Calculated properties

H-terminated Si(111) with one H per top-layer Si atom, etch step (*Si)SiH2Cl + H(g) → *Si• + SiH3Cl(g) (H• breaking the last Si-Si back bond), 1.15 nm² cell / rev-vdW-DF2//r2SCAN+rVV10 (remark: r2SCAN+rVV10 missed its lab check on barriers; no saddle was found; semilocal DFT tends to lower or remove radicals' barriers) / overall energy barrier, desorption included (largest energy rise from any state to any later state) 0.27 eV
In-Ga-Zn oxide (amorphous, 1:2:1 metal atomic ratio), Ga atom (neighbours O at 1.94, 1.94, 2.00 and 2.09 Å; nearest metal Zn at 2.90 Å; 1.97 Å from the defect) with the most spin in its sphere at an O vacancy holding two H (charge +1; as H2; the missing O was bonded to 1 In, 1 Ga and 1 Zn; nearest metals Ga at 2.0 Å, Zn at 2.0 Å, In at 2.9 Å, Ga at 3.1 Å and Ga at 3.2 Å) / r²SCAN (remark: not checked against measurements; a learned potential made the glass; this method's Ga and In couplings were 30 to 70% too small in two measured radicals; the isotropic part lacks core polarization; this form is never the stable one in HSE06) / ⁶⁹Ga Fermi-contact hyperfine constant 2036 MHz / gallium-69 principal hyperfine value of least magnitude 1967 MHz / ⁶⁹Ga HFC tensor principal value of intermediate magnitude 1968 MHz / principal value of A(⁶⁹Ga) with the largest magnitude 2175 MHz
Mo(110) with an adatom, added Mo atom (originally bonded to 4 Mo) carrying 2 HCOO, 1.75 nm² cell / r2SCAN+rVV10 (remark: a state may be metastable) / QTAIM charge of the Mo atom 0.67 e / combined Bader charge of the ligands -2.77 e / Mo atom outward displacement 0.03 Å / length of the shortest bond between Mo and a surface atom 2.35 Å / number of bonds anchoring the molybdenum atom to the surface that remain 4
pair of neutral O and Mg atoms in vacuum, lowest electronic state found, head-on collision, by centre-of-mass energy / scalar-relativistic MP2 (remark: not checked against measurements) / internuclear separation at closest approach for E = 10 eV 1.158 Å / internuclear separation at closest approach for E = 30 eV 0.961 Å / internuclear separation at closest approach for E = 100 eV 0.674 Å / internuclear separation at closest approach for E = 300 eV 0.4762 Å / internuclear separation at closest approach for E = 1000 eV 0.3029 Å / internuclear separation at closest approach for E = 3000 eV 0.1723 Å
pair of neutral Kr and La atoms in vacuum, lowest electronic state found, classical scattering by the repulsive part of the potential, by centre-of-mass energy / scalar-relativistic ωB97M-V (remark: not checked against measurements) / cross section for momentum transfer at an energy of 100 eV 5.86 Å² / cross section for momentum transfer at an energy of 300 eV 3.52 Å² / cross section for momentum transfer at an energy of 1000 eV 1.86 Å² / cross section for momentum transfer at an energy of 3000 eV 0.981 Å²
In-Ga-Zn oxide (amorphous, 1:3:2 metal atomic ratio), Ga atom (bonded to 4 O; 3.41 Å from the defect) at an O vacancy (charge 0; the missing O was bonded to 2 Ga and 1 Zn; nearest metals Ga at 1.5 Å, Ga at 1.8 Å, Zn at 2.7 Å, Ga at 3.4 Å and Zn at 3.5 Å) / HSE06 on r2SCAN geometries (remark: such values missed their lab check; a learned potential made the glass) / C_Q(⁷¹Ga) -12.5 MHz
In-Ga-Zn oxide (amorphous, 1:3:6 metal atomic ratio), Zn atom (bonded to 4 O; 3.75 Å from the defect) at an O vacancy (charge +2; the missing O was bonded to 1 In and 2 Zn; nearest metals In at 2.3 Å, Zn at 2.6 Å, Zn at 2.9 Å, Zn at 2.9 Å and Zn at 3.1 Å) / r²SCAN (remark: such values missed their lab check; a learned potential made the glass) / zinc-67 quadrupolar coupling C_Q 17.3 MHz / EFG tensor asymmetry 0.60
gas-phase EI fragmentation CrOCl2 + e⁻ → [CrOCl]⁺ + Cl + 2e⁻ / PBE0-D3(BJ)//ωB97X-D3(BJ) (remark: not checked against measurements; a ground state's spin is unsure) / 0 K thermochemical threshold energy 12.86 eV
otherwise clean Si(001)-2×1, with its top layer of Ge, reaction GeH3* → GeH2* + H* (decomposition of an adsorbed fragment; the group's H moves to a surface Ge atom that is three or more bonds from its site, and its Ge atom bonds to a surface Ge atom that is two bonds from its site) at the two atoms of one dimer (Ge-GeH3 and Ge-H), 2.36 nm² cell / RPBE//r2SCAN+rVV10 (remark: not checked against measurements) / ΔE_r to the product at the lowest-energy site found -0.23 eV
Ba-substituted polar orthorhombic Hf0.5Zr0.5O2 with Ba on 3.12% of cation sites and 1.56% of the O sites vacant to compensate it, (001) film at -1% biaxial strain, one quasi-random Zr16Hf15BaO63 cell / r2SCAN+rVV10 / crystal volume per cation-sublattice site 33.37 Å^3 / mean displacement of the anions along the polar axis from the cubic fluorite positions 0.299 Å / in-plane film stress, averaged over the two in-plane directions (tensile > 0) -4.5 GPa
loss of one I atom from adsorbed SiHI3 to the Ni/Si-terminated NiSi(111) surface, leaving SiHI2* and I* / RPBE//rev-vdW-DF2 (remark: not checked against measurements) / reaction energy for separately adsorbed reactants and products -1.43 eV
a Si dangling bond (backed by two N and one O) near the interface of Si4O5N2 on Si(001), 1.9 Å into the amorphous Si4O5N2 from interface 1, total charge 0, reaction: Si• + H2O → Si-OH + H / r2SCAN+rVV10 (remark: one path at one site in one model; an end point may not be fully relaxed; more than one step, with one saddle converged; not checked against measurements) / reverse energy barrier 0.56 eV
H-precovered Si(001)-(2×1), reaction site excepted, with one P atom in the subsurface directly under the site, reaction Ge2H6(g) → GeH3* + GeH3* (dissociative adsorption) at the two atoms of one dimer (bare Si and bare Si), 2.36 nm² cell / rev-vdW-DF2//r2SCAN+rVV10 (remark: r2SCAN+rVV10 missed its lab check on barriers; a lower path may exist) / activation barrier relative to the adsorbed state 0.57 eV / E_TS relative to separated reactants 0.14 eV / barrier for the reverse reaction 1.74 eV / overall kinetic barrier (largest cumulative energy climb between any state and a later one) 0.57 eV
the gas-phase ion-pair formation e⁻ + RhCp(CNMe) → RhCp⁺ + CNMe⁻ (as loosely held pieces) + e⁻, CNMe: methyl isocyanide / r2SCAN-D4//ωB97X-D3(BJ) (remark: not checked against measurements; a ground state's spin is unsure) / 0 K thermochemical threshold energy 8.85 eV
Al4Ca (I4/mmm), off-center C on Al's site, the 4e Al site / RPBE + defect scattering theory (remark: not checked against measurements; a host atom left its site as it relaxed; may depend on the cell's size) / isotropic average of the dilute-limit defect resistivity per at.% 58.1 μΩ cm per at.%
amorphous-phase Si4O5N2, reaction Si-O + H2O → Si-OH + H-O of one molecule with one Si-O bond, lowest found in a search over such bonds / rev-vdW-DF2 on r2SCAN+rVV10 geometries (remark: the same calculation in r2SCAN+rVV10 missed its lab check on reaction energies; a learned potential made the glass) / overall reaction energy from the free gas molecule and guest-free glass to the product (negative if downhill) -0.96 eV
gaseous WS, name: tungsten monosulfide / binary-encounter-Bethe (BEB) theory on Hartree-Fock orbitals with an ωB97M-V threshold (remark: not checked against measurements; its ionization threshold is unsure; Hartree-Fock's electronic state may differ from DFT's; a ground state's spin is unsure) / maximum total electron ionization cross section σ_max 9.01 Å² / position of the maximum in the electron ionisation cross-section 58 eV
reaction Nb(CH3)3Cl2(g) + 3 SiH4(g) → NbSi2(s) + SiCl2(g) + 9/2 H2(g) + 3 CH4(g) / ωB97M(2) with measured sublimation enthalpies and rev-vdW-DF2's formation energy of the solid (remark: the same calculation in ωB97M-V missed its lab check) / enthalpy change of the reaction at 298 K -3.82 eV
gaseous Mo(PhEt)(CO)3⁻, doublet, anion of: tricarbonyl(ethylbenzene)molybdenum / ωB97X-D3(BJ) / Hirshfeld spin population per carbonyl ligand (minimum value) 0.01 / maximum net Hirshfeld spin population (α − β) on one metal-bound CO 0.03
180°-twisted (antiparallel) HfSe2 bilayer whose stacking slides from AbC AcB to AbC BaC, under a vertical pressure of 1 GPa, sites lettered from the bottom, anions in capitals / rev-vdW-DF2 (remark: not checked against measurements) / lattice constant a (taken from the isolated layer and kept fixed) 3.734 Å / change in electrostatic potential difference across the slab (vacuum above minus vacuum below) -183.5 mV / switchable 2D polarization (half the absolute change in out-of-plane dipole moment per unit area) 0.812 pC/m / 2D elastic tensor component C11 of one layer 72.4 N/m / 2D elastic tensor component C12 of one layer 13.2 N/m
Ni adatom on free-standing 1H-phase MoS2 monolayer under 2% biaxial tension with a top-face and a bottom-face S vacancy placed as close as possible / HSE06+rVV10 on r2SCAN+rVV10 geometries (remark: the same calculation in r2SCAN+rVV10 missed its lab check) / E_b at the lowest-energy site, relative to the free atom (positive = bound) 3.48 eV / most favorable site energy, adatom on the perfect sheet as reference -1.10 eV
InGaZnO4 with an amorphous structure, Zn atom (bonded to 4 O; 3.49 Å from the defect) at an O vacancy holding two H (charge 0; as two H on metals; the missing O was bonded to 2 Ga and 1 Zn; nearest metals Ga at 1.9 Å, Zn at 2.1 Å, Ga at 2.5 Å, Ga at 3.1 Å and Zn at 3.4 Å) / r²SCAN (remark: such values missed their lab check; a learned potential made the glass) / zinc-67 quadrupolar coupling C_Q 16.5 MHz / EFG tensor asymmetry 0.57
pristine RuAl(110), I atom (in I3Ti; bonded to Ti, and to Al and 2 Ru of the surface) of reacted TiI4 (split into I3Ti (on Al and Ru) and I (on Al and Ru)), coverage 1.00 per nm² / RPBE ΔSCF on r2SCAN+rVV10 geometries (remark: its lab check passed, but had no case like this; other products may be lower) / binding energy of the I 3d5/2 photoemission line (zero at the Fermi level, calibrated using one measured line) 619.90 eV
one manganese atom on free-standing monolayer 1H-MoTe2 with oxygen in place of one tellurium of the upper face, where it lands from above, in a periodic sheet of 63 atoms / HSE06+rVV10 on r2SCAN+rVV10 geometries / highest occupied molecular orbital (HOMO) energy with respect to the vacuum on the atom's side of the sheet -4.82 eV / bottom empty electronic level, measured from the vacuum level on the side where the atom sits -3.83 eV
gas-phase abstraction reaction of SiBr4 with SiH3 to give SiBr3 and SiH3Br / PBE0-D3(BJ)//ωB97X-D3(BJ) (remark: the same calculation in ωB97M-V missed its lab check on activation energies) / 298 K activation enthalpy for the doublet channel measured from the separated-reactant asymptote 15.4 kJ mol⁻¹
α-cristobalite SiO2(101) with 4.9 single silanols per nm², C atom (in C13H17HfO4; bonded to 3 C and Hf) of the adsorbed product of the step O-Hf(MeCp)2(OMe)* + O3 → O-Hf(MeCp)(OMe)(MeCpO3)* (earlier: Hf(MeCp)2Me(OMe) binds at O-H and loses Me as CH4), coverage 0.61 per nm² / r2SCAN ΔSCF on r2SCAN+rVV10 geometries (remark: not checked against measurements; the product may have lower forms) / core-level C 1s binding-energy shift (relative to C bonded to 3 C and Hf in gaseous Hf(MeCp)2Me(OMe)) 0.56 eV / initial-state part of the C 1s shift (relative to C bonded to 3 C and Hf in gaseous Hf(MeCp)2Me(OMe)) 1.07 eV / final-state (screening) part of the C 1s shift (relative to C bonded to 3 C and Hf in gaseous Hf(MeCp)2Me(OMe)) -0.51 eV
adlayer of TaCp on N-terminated ε-TaN(10-11), 1.96 nm² cell / r2SCAN+rVV10//rev-vdW-DF2 (remark: not checked against measurements) / E_form per adsorbate (mean, 0.5 nm⁻², reference states Ta(s), CH4(g), H2(g)) 4.48 eV / E_form per adsorbate (mean, 1.0 nm⁻², reference states Ta(s), CH4(g), H2(g)) 4.45 eV / E_form per adsorbate (mean, 1.5 nm⁻², reference states Ta(s), CH4(g), H2(g)) 4.49 eV / E_form per adsorbate (mean, 2.0 nm⁻², reference states Ta(s), CH4(g), H2(g)) 4.45 eV / E_form per adsorbate (mean, 2.6 nm⁻², reference states Ta(s), CH4(g), H2(g)) 4.51 eV / E_form per adsorbate (mean, 3.1 nm⁻², reference states Ta(s), CH4(g), H2(g)) 4.51 eV
anatase-type TiO2 with Si occupying 1 of the Ti sites in 8 formula units, (001) film at 0% biaxial strain, space group P-42m, the ideal anatase cell's axes a ≤ b / LDA (remark: not checked against measurements) / lattice parameter a 3.701 Å / b lattice parameter 3.701 Å / length of lattice vector c 9.405 Å / V/f.u. 32.20 Å^3
Ir(111) (clean surface), ordered monolayer of the thiol C18H38S (R-SH → RS* + ½ H2, R = octadecyl), 4.49 molecules per nm², 2 per cell / rev-vdW-DF2 (remark: not checked against measurements; a thicker slab probably binds a little more strongly) / reaction energy per molecule relative to the uncoated surface and gas-phase molecules (negative = favorable) -3.19 eV / area-normalized reaction energy with respect to the uncoated substrate and the vapor (negative values favorable) -14.3 eV/nm²
MgO (Fm-3m), pair made of an interstitial hydrogen atom and a fluorine-for-oxygen substitution (H_i–F_O), in its lowest form at each charge / r²SCAN (remark: the pair may not be bound; not checked against measurements) / Ω_rel for q = +2 with E_F at the valence-band maximum 8.5 Å^3 / trace of the relaxation volume tensor for q = +2, E_F at the CBM 28.1 Å^3 / biaxial strain coefficient of the defect formation energy ((001) plane, tensile positive), lowest value over all orientations, charge state +2, Fermi energy at the valence-band edge -126 meV/% / upper bound over defect orientations of the formation energy change per unit tensile biaxial strain in the (001) plane, charge +2, Fermi level at VBM -121 meV/% / lowest slope of formation energy vs. tensile strain among defect orientations, uniaxial stress along [110], charge +2, Fermi level at the valence band maximum -79 meV/% / max ∂E_form/∂ε for [110] uniaxial stress, tension positive, maximum taken over orientations, charge state q = +2, ε_F = VBM -39 meV/%
gas-phase reaction Ni(CO)3(SMe2) → Ni(CO)3 + Me2S / r2SCAN-D4//PBE0-D3(BJ) (remark: this method missed its lab check) / bond-breaking enthalpy at 298 K 99.4 kJ mol⁻¹
amorphous Ga-Zn mixed oxide with a molar Ga-to-Zn ratio of 1:2, Zn atom (neighbours O at 1.88, 1.95, 2.00 and 2.02 Å; nearest metal Ga at 2.56 Å; 3.62 Å from the defect) at an O vacancy holding one H (charge 0; as H on metal; the missing O was bonded to 1 Ga and 2 Zn; nearest metals Zn at 1.4 Å, Zn at 2.0 Å, Ga at 2.6 Å, Ga at 3.2 Å and Zn at 3.5 Å) / r²SCAN (remark: a learned potential made the glass; this form is never the stable one in HSE06) / atomic s spin population ρ_s in the PAW sphere -0.002 electrons / l = 1 projected spin population in the atom's PAW augmentation sphere -0.002 electrons / net spin of d character in the atom's projector augmented-wave sphere 0.001 electrons